Calculated properties

| Crystal | Space group | Method | Result |
|---|---|---|---|
| Ag3Au2 | P2/m, no. 10 | EAM (force field) | softest optical mode frequency at q = 0 (negative if unstable) 49.11 cm^-1 |
| BiSb2Te4 | R-3m | rVV10 | softest optical mode frequency at q = 0 (negative if unstable) 37.90 cm^-1 |
| CuMoPdPt | F-43m, no. 216 | HSE06 hybrid DFT | softest optical mode frequency at q = 0 (negative if unstable) 110.2 cm^-1 |
| CoIr2Nb | Ama2, no. 40 | PET-OMat-S (machine-learned potential) | softest optical mode frequency at q = 0 (negative if unstable) 93.69 cm^-1 |
| Ru2CuAl6 | Immm | MACE-MPA-0 (machine-learned potential) | softest optical mode frequency at q = 0 (negative if unstable) 103.6 cm^-1 |
| Al5CuTi4 | P4/mmm, no. 123 | EAM (force field) | softest optical mode frequency at q = 0 (negative if unstable) 42.79 cm^-1 |
| Au2Li | Fd-3m, no. 227 | SevenNet-0 (machine-learned potential) | softest optical mode frequency at q = 0 (negative if unstable) 18.82 cm^-1 |
| CrO8Sn2Ta | Immm, no. 71 | MACE-MPA-0 (machine-learned potential) | softest optical mode frequency at q = 0 (negative if unstable) 78.25 cm^-1 |
| AgGdOS | P4/nmm, no. 129 | r2SCAN meta-GGA | softest optical mode frequency at q = 0 (negative if unstable) 18.59 cm^-1 |
| Cl6CsNaTlY | F-43m, no. 216 | PET-OMAD-S (machine-learned potential) | softest optical mode frequency at q = 0 (negative if unstable) -56.67 cm^-1 |
| CdAl2O4 | Imma | HSE03 | softest optical mode frequency at q = 0 (negative if unstable) 81.14 cm^-1 |
| In3LuO8Sr2 | R-3m, no. 166 | DFT (PBEsol) | softest optical mode frequency at q = 0 (negative if unstable) 84.81 cm^-1; ε∞ (isotropic average) 4.142; isotropically averaged refractive index n(λ → ∞) 2.035; birefringence (ne − no) 0.001 |
| AsC3Ti4 | R-3m, no. 166 | PET-OMAD-S (machine-learned potential) | softest optical mode frequency at q = 0 (negative if unstable) 112.4 cm^-1 |
| Fr2LiNaTe2 | P-4m2, no. 115 | DFT (PBEsol) | softest optical mode frequency at q = 0 (negative if unstable) 34.95 cm^-1; ε∞ (isotropic average) 4.958; isotropically averaged refractive index n(λ → ∞) 2.227 |
| CGeY2 | P6_3/mmc, no. 194 | SevenNet-l3i5 (machine-learned potential) | softest optical mode frequency at q = 0 (negative if unstable) 60.36 cm^-1 |
| Cu7Fe | I4/mmm, no. 139 | EAM (force field) | softest optical mode frequency at q = 0 (negative if unstable) 120.2 cm^-1 |